r2SCAN predicts that Ag2Cl2F in Cc has a states at the Fermi level per eV per atom of its element (Ag 4d) of 0.62, a states at the Fermi level per eV per atom of its element (Cl 3p) of 0.58 and a states at the Fermi level per eV per atom of its element (F 2p) of 0.21.

r2SCAN predicts that G-phase Ni16Mg6Ge7 has a states at the Fermi level per eV per atom of its element (Ni 3d) of 0.81, a states at the Fermi level per eV per atom of its element (Ge 4s) of 0.043 and a states at the Fermi level per eV per atom of its element (Ge 4p) of 0.47.

r2SCAN+rVV10 predicts that Ca2RhB in R3m has a states at the Fermi level per eV per atom of its element (Ca 3d) of 0.43, a states at the Fermi level per eV per atom of its element (Rh 4d) of 0.34 and a states at the Fermi level per eV per atom of its element (B 2p) of 0.37.

r2SCAN predicts that YMgSi in Pnma has a states at the Fermi level per eV per atom of its element (Y 4d) of 1.06 and a states at the Fermi level per eV per atom of its element (Si 3p) of 0.13.

r2SCAN gives Y2Au3ZnAl4 intermetallic in P-4m2 a states at the Fermi level per eV per atom of its element (Y 4d) of 0.76, a states at the Fermi level per eV per atom of its element (Au 5d) of 0.083, a states at the Fermi level per eV per atom of its element (Zn 3d) of 0.012 and a states at the Fermi level per eV per atom of its element (Al 3p) of 0.34.

r2SCAN predicts that Ti3FeRh4 intermetallic in C2/m has a states at the Fermi level per eV per atom of its element (Ti 3d) of 0.70, a states at the Fermi level per eV per atom of its element (Fe 3d) of 1.04 and a states at the Fermi level per eV per atom of its element (Rh 4d) of 0.29.

r2SCAN gives LiSrPdP2 in I-4m2 a states at the Fermi level per eV per atom of its element (Sr 4d) of 0.14, a states at the Fermi level per eV per atom of its element (Pd 4d) of 0.26 and a states at the Fermi level per eV per atom of its element (P 3p) of 0.31.

r2SCAN gives Sr3Ni4Ga4 in I-43m a states at the Fermi level per eV per atom of its element (Sr 4d) of 0.33, a states at the Fermi level per eV per atom of its element (Ni 3d) of 0.45, a states at the Fermi level per eV per atom of its element (Ga 4s) of 0.057 and a states at the Fermi level per eV per atom of its element (Ga 4p) of 0.46.

r2SCAN gives Mg2ZnAl9 intermetallic in P4/mmm a states at the Fermi level per eV per atom of its element (Zn 3d) of 0.020 and a states at the Fermi level per eV per atom of its element (Al 3p) of 0.29.

r2SCAN predicts that ScCoRh2Ga4 intermetallic in R-3m has a states at the Fermi level per eV per atom of its element (Sc 3d) of 0.66, a states at the Fermi level per eV per atom of its element (Co 3d) of 0.48, a states at the Fermi level per eV per atom of its element (Rh 4d) of 0.43, a states at the Fermi level per eV per atom of its element (Ga 4s) of 0.026 and a states at the Fermi level per eV per atom of its element (Ga 4p) of 0.22.

r2SCAN gives cobalt palladium selenide (CoPd2Se2) in Ibam a states at the Fermi level per eV per atom of its element (Co 3d) of 0.88, a states at the Fermi level per eV per atom of its element (Pd 4d) of 0.33 and a states at the Fermi level per eV per atom of its element (Se 4p) of 0.33.

r2SCAN predicts that RhPdCu intermetallic in P4/nmm has a states at the Fermi level per eV per atom of its element (Rh 4d) of 1.70, a states at the Fermi level per eV per atom of its element (Pd 4d) of 0.83 and a states at the Fermi level per eV per atom of its element (Cu 3d) of 0.40.

r2SCAN predicts that Ac2Au3Al4Sn intermetallic in P-4m2 has a states at the Fermi level per eV per atom of its element (Ac 6d) of 0.59, a states at the Fermi level per eV per atom of its element (Ac 5f) of 0.093, a states at the Fermi level per eV per atom of its element (Au 5d) of 0.073, a states at the Fermi level per eV per atom of its element (Al 3p) of 0.28, a states at the Fermi level per eV per atom of its element (Sn 5s) of 0.043 and a states at the Fermi level per eV per atom of its element (Sn 5p) of 0.19.

r2SCAN gives ScRh6Ir in P4/mmm a states at the Fermi level per eV per atom of its element (Sc 3d) of 0.32, a states at the Fermi level per eV per atom of its element (Rh 4d) of 0.92 and a states at the Fermi level per eV per atom of its element (Ir 5d) of 1.68.

r2SCAN gives Nb4Ni2In5 intermetallic in P2/m a states at the Fermi level per eV per atom of its element (Nb 4d) of 0.79, a states at the Fermi level per eV per atom of its element (Ni 3d) of 0.44, a states at the Fermi level per eV per atom of its element (In 5s) of 0.030 and a states at the Fermi level per eV per atom of its element (In 5p) of 0.15.

r2SCAN gives yttrium rhodium selenide (Y2RhSe) in Cmcm a states at the Fermi level per eV per atom of its element (Y 4d) of 0.81, a states at the Fermi level per eV per atom of its element (Rh 4d) of 0.36 and a states at the Fermi level per eV per atom of its element (Se 4p) of 0.085.

r2SCAN+rVV10 gives Cu2TaS4 in P-42m a states at the Fermi level per eV per atom of its element (Cu 3d) of 0.47, a states at the Fermi level per eV per atom of its element (Ta 5d) of 0.059 and a states at the Fermi level per eV per atom of its element (S 3p) of 0.49.

r2SCAN predicts that RuCuAl2 intermetallic in P4/mmm has a states at the Fermi level per eV per atom of its element (Ru 4d) of 0.42, a states at the Fermi level per eV per atom of its element (Cu 3d) of 0.14 and a states at the Fermi level per eV per atom of its element (Al 3p) of 0.21.

r2SCAN gives rhodium indium carbide (Rh3InC) in Pm-3m a states at the Fermi level per eV per atom of its element (Rh 4d) of 0.28, a states at the Fermi level per eV per atom of its element (In 5s) of 0.00, a states at the Fermi level per eV per atom of its element (In 5p) of 0.013 and a states at the Fermi level per eV per atom of its element (C 2p) of 0.006.

r2SCAN predicts that CrRh6Zn in P4/mmm has a states at the Fermi level per eV per atom of its element (Cr 3d) of 1.05, a states at the Fermi level per eV per atom of its element (Rh 4d) of 1.10 and a states at the Fermi level per eV per atom of its element (Zn 3d) of 0.033.

r2SCAN predicts that Ba8PdPtAu2 intermetallic in P2/m has a states at the Fermi level per eV per atom of its element (Ba 5d) of 0.55, a states at the Fermi level per eV per atom of its element (Pd 4d) of 0.041, a states at the Fermi level per eV per atom of its element (Pt 5d) of 0.044 and a states at the Fermi level per eV per atom of its element (Au 5d) of 0.016.

r2SCAN gives CuMnRhSe4 in Imma a states at the Fermi level per eV per atom of its element (Cu 3d) of 0.30, a states at the Fermi level per eV per atom of its element (Mn 3d) of 0.28, a states at the Fermi level per eV per atom of its element (Rh 4d) of 0.24 and a states at the Fermi level per eV per atom of its element (Se 4p) of 0.40.

r2SCAN gives rubidium palladium oxide (Rb3Pd2O6) in R-3 a states at the Fermi level per eV per atom of its element (Pd 4d) of 0.40 and a states at the Fermi level per eV per atom of its element (O 2p) of 0.32.

r2SCAN gives CoRh2Zn intermetallic in Fm-3m a states at the Fermi level per eV per atom of its element (Co 3d) of 1.15, a states at the Fermi level per eV per atom of its element (Rh 4d) of 0.89 and a states at the Fermi level per eV per atom of its element (Zn 3d) of 0.022.

r2SCAN gives Y2ScAl2 in P4/mbm a states at the Fermi level per eV per atom of its element (Y 4d) of 0.91, a states at the Fermi level per eV per atom of its element (Sc 3d) of 0.98 and a states at the Fermi level per eV per atom of its element (Al 3p) of 0.42.

r2SCAN+rVV10 gives cesium yttrium thorium selenide (Cs3YTh2Se6) in C2/m a states at the Fermi level per eV per atom of its element (Y 4d) of 1.08, a states at the Fermi level per eV per atom of its element (Th 6d) of 1.39, a states at the Fermi level per eV per atom of its element (Th 5f) of 0.43 and a states at the Fermi level per eV per atom of its element (Se 4p) of 0.087.

r2SCAN predicts that La3RhIn3Pb2 intermetallic in P-62m has a states at the Fermi level per eV per atom of its element (Pb 6p) of 0.13.

r2SCAN predicts that Cu3Zn2 in C2/m has a states at the Fermi level per eV per atom of its element (Cu 3d) of 0.072 and a states at the Fermi level per eV per atom of its element (Zn 3d) of 0.007.

r2SCAN predicts that LaZrNi10 in Pmmm has a states at the Fermi level per eV per atom of its element (La 5d) of 0.27, a states at the Fermi level per eV per atom of its element (La 4f) of 0.050, a states at the Fermi level per eV per atom of its element (Zr 4d) of 0.46 and a states at the Fermi level per eV per atom of its element (Ni 3d) of 0.66.

r2SCAN gives LaScNi2Ga2 intermetallic in P-3m1 a states at the Fermi level per eV per atom of its element (La 5d) of 0.79, a states at the Fermi level per eV per atom of its element (La 4f) of 0.11, a states at the Fermi level per eV per atom of its element (Sc 3d) of 0.69, a states at the Fermi level per eV per atom of its element (Ni 3d) of 0.57, a states at the Fermi level per eV per atom of its element (Ga 4s) of 0.021 and a states at the Fermi level per eV per atom of its element (Ga 4p) of 0.94.

r2SCAN gives La3Pd3Au intermetallic in C2/m a states at the Fermi level per eV per atom of its element (La 5d) of 0.99, a states at the Fermi level per eV per atom of its element (La 4f) of 0.089, a states at the Fermi level per eV per atom of its element (Pd 4d) of 0.12 and a states at the Fermi level per eV per atom of its element (Au 5d) of 0.067.

r2SCAN gives Y20Si12C in P2/m a states at the Fermi level per eV per atom of its element (Y 4d) of 0.72, a states at the Fermi level per eV per atom of its element (Si 3p) of 0.10 and a states at the Fermi level per eV per atom of its element (C 2p) of 0.15.